Simulation summary

NaNdSe₂ in R3̄m, No. 166 was studied in MS1, where its net moment equals 0.75 μB/atom.
Within HSE06, the (10-10) surface of Sr2Ni4GeSi in P-3m1 (3.5 Å film) (remark: doubtful: it includes the strain energy of another functional's geometry) is found to have a surface energy of 1.46 J/m2.
Within optB86b-vdW, CsCl-type IrAl (remark: doubtful: the average over energy may be far from the value at the Fermi level itself, and can even change the other way) is found to have a density of states within about 0.4 eV of the Fermi level of 0.378 states/eV per atom.
Within HSE06, the (112̄0) surface of RuCo₃ in P6̄m2, No. 187 (5.1 Å slab) is found to have a density of states within about 0.2 eV of the Fermi level of 0.348 states/eV per atom, a spin polarisation near the Fermi level of -22.68 % and a largest spin moment on one atom of 2.183 μB.
Within r²SCAN, the (010) surface of CoNiCu₄ in Cm, No. 8 (3.7 Å slab) is found to have a work function of 4.40 eV.
Ru₂Ni₃Cu₂ in R3̄m, No. 166 was studied in PBEsol (remark: without LO-TO splitting), where its top optical phonon equals 292 cm-1.
Within PBEsol, NbMoCoAl9 in P312 is found to have a lattice constant a of 4.889 Å and a lattice constant c of 8.682 Å.
Within PBEsol, SrCaAuAl in Amm2, No. 38 is found to have a density of states within about 0.2 eV of the Fermi level of 0.838 states/eV per atom and a mean Fermi velocity of 4.028 10⁵ m/s.
Within r²SCAN, WCo₃Al₂ in P4/mmm, No. 123 is found to have a lattice constant a of 2.740 Å, a lattice constant c of 9.372 Å, a density of 9.783 g/cm³, a mean distance to the nearest neighbour of 2.459 Å and a shortest distance between two atoms of 2.423 Å.
In at the Ge position (In_{Ge}) in Sr₂Pt₃Al₄Ge in P4̄m2, No. 115 (1 out of 4) was studied in PET-OMat-S (machine-learned potential), where its substitution energy equals 0.29 eV.
Within PET-OMat-S (machine-learned potential), the (101) surface of BaMgCu in P4/nmm, No. 129 (7.8 Å slab) is found to have a surface energy of 0.45 J/m2.
A neutral Cl interstitial (Clᵢ) in LiZnCl₃ in C2/m, No. 12 (relative to the pure elements, supercell of 30 atoms) was studied in rVV10, where its defect formation energy equals 0.85 eV.
Within DD-r²SCANH, a neutral C vacancy defect (Vac_{C}) in AgNCO in P2₁/m, No. 11 (32 atoms per supercell) is found to have a calculated gap between filled and empty levels of 2.931 eV, a net spin moment of the cell of 2 μB and a largest spin moment on one atom of 0.518 μB.
The (010) surface of Si₃CSn₂ in Cm, No. 8 (7.7 Å slab) was studied in r²SCAN, where its mean distance to the nearest neighbour equals 2.106 Å, its distance between the film's outermost nuclei equals 6.368 Å and its shortest distance between two atoms equals 1.762 Å.
A slab cut parallel to the (100) plane of TlInSe (thickness: approx. 11 Å, indexing: ordered cell, substitution: Cs for outermost Tl) was studied in vdW-DF2, where its electron affinity equals 1.46 eV.
The (101) surface of NiCu₄ in I4/mmm, No. 139 (7.4 Å slab) was studied in r²SCAN, where its work function equals 4.58 eV.
Within HSE06, the (101) surface of CoIn₂ in I4/mcm, No. 140 (4.2 Å slab) is found to have a calculated band gap of 0.34 eV.
A neutral Ca vacancy in CaMg4Rh in Pmma (48-atom cell, from the pure elements) was studied in PBEsol, where its defect formation energy equals 2.19 eV.
A neutral C interstitial (Cᵢ) in Sr₈AuAs₅ in I4̄, No. 82 (28 atoms per supercell) was studied in r²SCAN, where its largest shift of a host atom equals 0.462 Å.
A neutral Rh vacancy defect (Vac_{Rh}) (4-fold site) in MnRh₆SiAs₃ in P6̄m2, No. 187 (33 atoms per supercell) was studied in PBEsol, where its density of states within about 0.4 eV of the Fermi level equals 0.491 states/eV per atom, its spin polarisation near the Fermi level equals -12.38 %, its net spin moment of the cell equals 12.96 μB and its largest spin moment on one atom equals 4.220 μB.
The (010) surface of Ag2V2TiS6 in C2/m (9.9 Å film) was studied in PBEsol, where its density of states within about 0.2 eV of the Fermi level equals 0.416 states/eV per atom.
The (110) surface of L21 TaNi₂Ga (6.3 Å slab) was studied in r²SCAN+rVV10, where its work function equals 4.62 eV.
Within HISS, Sb at the Se position (Sb_{Se}) (site 6 of 6) in TiMo₂Se₆ in P3m1, No. 156 (1 out of 24) is found to have a density of states within about 0.4 eV of the Fermi level of 0.173 states/eV per atom.
Within HSE06, a neutral Mo-on-W antisite (next to 9 Co, 1 Mo and 2 W) in W2MoCo3 in Pmm2 (36-atom cell, from the pure elements) (remark: doubtful: it includes the strain energy of another functional's geometry) is found to have a defect formation energy of 0.01 eV.
Within r²SCAN, HfTi₂Al₄ in I4/mmm, No. 139 is found to have a lattice constant a of 6.654 Å and a lattice constant c of 5.356 Å.
Within r²SCAN+SOC, the (110) surface of In2GeSTe2 in I4mm (11.8 Å film) is found to have a work function of 4.17 eV.
Within PBEsol, the (100) surface of Ir₂PdSi₂ in P4/mbm, No. 127 (10.5 Å slab) is found to have a work function of 5.09 eV.
Within HSE06, GaSiO₃ in P3̄1m, No. 162 is found to have a lattice constant a of 4.653 Å, a lattice constant c of 6.105 Å, a density of 4.230 g/cm³, a mean distance to the nearest neighbour of 1.800 Å and a mean distance from Ga to its 3 nearest neighbours of 1.911 Å.
Within PBEsol+DMFT, RhF₃ in Fd3̄m, No. 227 is found to have a largest lasting moment of a d shell in the paramagnet of 0.000 μB and a largest instantaneous moment of a d shell of 0.816 μB.
La₆GeTe₅ in C2/m, No. 12 was studied in HSE03, where its calculated band gap equals 0.00 eV.
Within r²SCAN, vanadium at the Hg position in stannite-type Cu₂HgGeS₄ (1 out of 5) (remark: doubtful: the run may have ended in a false, metastable or unconverged electronic or spin state) is found to have a substitution energy of -1.01 eV.
Si at the B position (Si_{B}) (site 3 of 5) in GaB₅P₆ in P1, No. 1 (1 out of 10) was studied in LDA (remark: doubtful: it includes the strain energy of another functional's geometry), where its substitution energy equals 1.54 eV.